## Ho$_{2}$AlSi$_{2}$ in Immm, No. 71
r²SCAN results
nearest neighbours (Si–Si): 2.38 Å
nearest neighbours (Al–Si): 2.61 Å
nearest neighbours (Ho–Si): 2.98 Å

## SrRh$_{4}$Sb$_{2}$ in P4$_{2}$/mnm, No. 136
r²SCAN results
nearest neighbours (Rh–Sb): 2.64 Å
nearest neighbours (Sr–Sb): 3.13 Å

## KCr3S3 in P63/m
r²SCAN results
nearest neighbours (Cr–S): 2.41 Å
nearest neighbours (K–S): 3.40 Å

## Na$_{3}$Cr$_{2}$MoO$_{6}$ in C2/m, No. 12
r2SCAN+U results
nearest neighbours (Cr–O): 2.03 Å
nearest neighbours (Mo–O): 2.14 Å
nearest neighbours (Na–O): 2.30 Å

## LiPaPt$_{6}$ in P4/mmm, No. 123
r²SCAN results
nearest neighbours (Pt–Pt): 2.78 Å
nearest neighbours (Li–Pt): 2.81 Å
nearest neighbours (Pa–Pt): 2.85 Å

## NiCuSn$_{2}$ in Pmma, No. 51
r²SCAN results
nearest neighbours (Cu–Cu): 2.51 Å
nearest neighbours (Ni–Sn): 2.54 Å

## KNiFe$_{2}$Br$_{8}$ in P1, No. 1
r2SCAN+U+rVV10 results
nearest neighbours (Fe–Br): 2.32 Å
nearest neighbours (Ni–Br): 2.47 Å
nearest neighbours (K–Br): 3.23 Å

## ScCrNi4 in F-43m
r²SCAN results
nearest neighbours (Ni–Ni): 2.37 Å
nearest neighbours (Cr–Ni): 2.79 Å
nearest neighbours (Sc–Ni): 2.79 Å

## Hf$_{3}$Co$_{2}$Ga$_{4}$ in P$\bar{6}$, No. 174
r²SCAN results
nearest neighbours (Co–Ga): 2.47 Å
nearest neighbours (Ga–Ga): 2.58 Å
nearest neighbours (Hf–Co): 2.67 Å

## Ba$_{6}$RhAs$_{2}$I$_{3}$ in C2/m, No. 12
r2SCAN+rVV10 results
nearest neighbours (Ba–Rh): 3.09 Å
nearest neighbours (Ba–As): 3.23 Å
nearest neighbours (Ba–I): 3.64 Å

## Li(NH$_{3}$)At in P2$_{1}$, No. 4
r2SCAN+rVV10 results
nearest neighbours (N–H): 1.02 Å
nearest neighbours (Li–N): 1.99 Å
nearest neighbours (Li–At): 2.88 Å

## Tl$_{2}$AsHS$_{4}$ in P1, No. 1
r2SCAN+rVV10 results
nearest neighbours (H–S): 1.36 Å
nearest neighbours (As–S): 2.15 Å
nearest neighbours (Tl–S): 2.98 Å

## LaLuNi2Al4 in Amm2
r²SCAN results
nearest neighbours (Ni–Al): 2.43 Å
nearest neighbours (Lu–Ni): 2.84 Å
nearest neighbours (La–Ni): 2.89 Å

## Ca$_{5}$Ag$_{2}$ in C2/c, No. 15
r²SCAN results
nearest neighbours (Ca–Ag): 3.05 Å

## AsS$_{2}$ in C2/m, No. 12
r2SCAN+rVV10 results
nearest neighbours (S–S): 2.06 Å
nearest neighbours (As–S): 2.25 Å

## HoCd$_{2}$ in P6/mmm, No. 191
r²SCAN results
nearest neighbours (Cd–Cd): 2.82 Å
nearest neighbours (Ho–Cd): 3.31 Å